DFT results

rev-vdW-DF2 in Quantum ESPRESSO on VASP's geometries predicts that a parallel bilayer of GaS on H-MoTe2 in AbA BccB stacking (sites lettered from the bottom, anions in capitals, strained to a common lattice) (remark: not checked against measurements) has a ΔV (top vacuum − bottom vacuum) of -39.8 mV. rev-vdW-DF2 predicts that the band of the bend of OH bonded to Si (the highest in wavenumber of 3 such; one mode per cell) at the reacting site after the step O-H* + Hf(NEtMe)4 → O-Hf(NEtMe)3* + HNEtMe on amorphous SiO2 with a surface OH density of 4.1 nm⁻² (1.5 nm² cell) (remark: not checked against measurements; one small patch, and a learned potential made the glass; the product may have lower forms) has a surface-normal component of the infrared intensity per cell of 15 km/mol. RPBE gives a single Cu adatom at an Bi-substituted close-packed step of Cu(100), with every second edge atom replaced by Bi (remark: the same calculation in r2SCAN+rVV10 missed its lab check on metal adatoms; the adatom is metastable, as it's lower once it enters or rearranges the surface; the added element's arrangement is assumed) an adatom adsorption energy at the lower step edge, referenced to the isolated atom (negative if bound) of -2.739 eV. DD-PBE0 gives an O vacancy in amorphous InGaZnO4 of low density (5.24 g/cm³) (168-atom sample no. 2, Fermi level at the conduction band minimum, against ½O2) (remark: a learned potential made the glass; not checked against measurements) an E_form,min + E_mig (long-range), charge +2 of 4.89 eV. PBE0-D3(BJ)/SMD//B3LYP-D4 predicts that the aqueous reaction in which a water molecule, assisted by HF, cleaves the Si-F bond of SiH3-F (3 further explicit waters, etchant at 1 mol/L, an alternative to the lowest path found, associative path) (remark: this method missed its lab check) has an effective activation Gibbs energy at 25 °C (maximum rise above the lowest preceding minimum, reactants included) of 65.3 kJ/mol. DFT (r2SCAN) gives a Zn atom (bonded to 5 O; 4.00 Å from the defect) at an O vacancy holding one H (charge -1; as H on metal; the missing O was bonded to 4 Zn; nearest metals Zn at 1.9 Å, Zn at 2.1 Å, Zn at 2.1 Å, Zn at 2.8 Å and Zn at 3.0 Å) in amorphous InGaZnO_x (In/Ga/Zn molar ratio 1/1/4) (remark: not checked against measurements; a learned potential made the glass; it may ionize in a larger cell; metals trap two of the electrons, and in HSE06 such forms are almost never as stable as charge +1; without the cell's charged background, about 0.2 eV higher per unit of positive charge; with the core hole its sign may differ) an initial-state ΔBE(Zn 1s) vs. the Zn mean in the defect-free film of -0.22 eV and a change in the atom's initial-state Zn 1s binding energy on introducing the defect of -0.09 eV. DFT (r2SCAN) predicts that a Ga atom (neighbours O at 1.79, 1.83 and 1.86 Å; nearest metal Zn at 2.78 Å; 1.91 Å from the defect) with the most spin in its sphere at an O vacancy (charge +1; the missing O was bonded to 1 Ga and 2 Zn; nearest metals Zn at 1.7 Å, Ga at 1.9 Å, Zn at 2.1 Å, Ga at 3.1 Å and Ga at 3.4 Å) in gallium zinc oxide (amorphous, 1 Ga per 1 Zn) (remark: not checked against measurements; a learned potential made the glass; this method's Ga and In couplings were 30 to 70% too small in two measured radicals; the isotropic part lacks core polarization; this form is never the stable one in HSE06) has a Fermi contact term of the ⁶⁹Ga nucleus of 1062 MHz, a smallest-magnitude principal component of the ⁶⁹Ga HFC tensor of 996 MHz, a principal ⁶⁹Ga hyperfine coupling constant of intermediate magnitude of 997 MHz and a principal ⁶⁹Ga HFCC (largest in magnitude) of 1192 MHz. hybrid DFT (HSE06) predicts that a single oxygen vacancy with an added NH unit near the amorphous HfO2/amorphous InGa3Zn2O8 heterointerface (0.7 Å into the amorphous InGa3Zn2O8 from interface 1) (remark: one site in one model; not checked against measurements) has an EB vs. free NH radical, positive if bound, constant charge 0 of 4.34 eV. rev-vdW-DF2 gives NH* dissociation to H* and N* on the Co/Si-terminated CoSi2(110) surface (remark: this method missed its lab check) a forward barrier Ea,fwd, referenced to the adsorbed reactant of 1.66 eV. HSE06 ΔSCF on r2SCAN geometries predicts that an O atom (of a hydroxyl; neighbours Zn at 2.13 Å (which has 5 O), In at 2.20 Å (6 O), In at 2.28 Å (5 O); H at 1.003 Å; 1.0 Å from the defect) at interstitial H (charge +1; as a hydroxyl; nearest metals Zn at 2.4 Å, In at 2.6 Å, Ga at 2.6 Å, In at 2.7 Å and In at 2.8 Å) in amorphous InGaZnO_x (In/Ga/Zn molar ratio 10/1/1) (remark: a learned potential made the glass; without the cell's charged background, about 0.2 eV higher per unit of positive charge) has an O 1s chemical shift in binding energy, referenced to the average of all O sites in the defect-free film of 1.60 eV. ωB97M-V/SMD//B3LYP-D4 with no outer waters and a literature proton hydration energy gives the reaction of [Si(C2H3O2)(OH)3] with H2O in water to give [Si(C2H3O2)(OH)4]⁻ and H⁺ (ligand, in any protonation state: acetate) (remark: this method missed its lab check; the method's mean absolute error on like measurements is 4.1 log units) a −log₁₀ Ka (T = 25 °C) of 7.7 and a ΔG° of reaction at 25 °C of 44.2 kJ/mol. r2SCAN+rVV10 gives a single Co adatom on bare TiN(100) (unreacted with the surface) (remark: this method missed its lab check) a −E_ads, relative to the free atom (positive for stable adsorption) of 2.33 eV. rev-vdW-DF2 predicts that a substitutional P atom in the top layer of Mo(110) has a height h of P above the top atoms of the bare surface of -0.02 angstrom, a P off-centering distance of 0.02 angstrom, a distance from the phosphorus atom to its nearest molybdenum neighbor of 2.64 angstrom, a Bader charge of the phosphorus atom of -0.89 e and a Δr_max (host atoms) of 0.05 angstrom. ωB97X-D3(BJ) gives the oxidative addition reaction Rh(Me-amd)(CO)(g) + HCl(g) → RhH(Me-amd)Cl(CO)(g) (Me-amd: N,N'-dimethylacetamidinate) a Cl–H distance in the product (broken bond) of 2.94 angstrom, a MBO of the broken Cl–H bond in the product of 0.00, a length of the newly formed Rh–Cl bond in the product of 2.30 angstrom, a Mayer's bond order for the new rhodium-chlorine bond in the reaction product of 0.85, a length of the newly formed Rh–H bond in the product of 1.49 angstrom and a Mayer's bond order for the new rhodium-hydrogen bond in the reaction product of 0.95. DD-PBE0 predicts that hydrogen interstitial in a-Ga2O3 (180-atom sample no. 5, Fermi level at the conduction band minimum, against ½H2) (remark: a learned potential made the glass; the activation energy is too high, to judge by measurements; the highest saddle's energy is only estimated) has an E_form,min + E_mig (long-range), charge +1 of 1.75 eV. PBE0-D3(BJ)/SMD//B3LYP-D4 predicts that the aqueous cleavage of the Ge-Si bond of Ge(SiH3)(OH)2-SiH3 (a cluster model of SiGe) by HF2⁻ (2 further explicit waters, etchant at 1 mol/L, associative path) (remark: this method missed its lab check; the change with temperature is unreliable; ωB97M-V's barriers for Ge and SiGe are far above those from measured etch rates) has a common logarithm of the transition-state theory (TST) rate per bond per second in 1 molar etchant at 80 °C of -8.3.